Calculated properties

At the rev-vdW-DF2 level, the reaction CH2CHCHC* → CHCHCHC* + H* on W(110) (remark: this method missed its lab check) shows an activation barrier from the adsorbed reactant of 0.25 eV.
At the ωB97X-D3(BJ) level, gaseous TiCl3(NSi2H6) (name: trichloro(disilylamido)titanium) shows a Hirshfeld charge on the Ti atom of 0.46 e, a least positive Hirshfeld charge on one Cl atom of -0.14 e, a most positive Hirshfeld charge on one Cl atom of -0.11 e and a Hirshfeld charge on the disilylamido ligand of -0.06 e.
At the optB86b-vdW level, a 3-layer stack of WSi2N4 in AbBcBbA BaAcAaB AbBcBbA stacking (sites lettered from the bottom, anions in capitals) (remark: not checked against measurements) shows a valence band maximum relative to the vacuum above of -5.240 eV and a conduction band minimum relative to the vacuum above of -3.234 eV.
According to B2GP-PLYP-D3(BJ)//ωB97X-D3(BJ), dissociative electron ionisation of an isolated ZnClBr molecule giving neutral ZnCl, Br⁺ and 2 outgoing electrons (remark: not checked against measurements) has a thermochemical threshold energy at 0 K of 15.47 eV.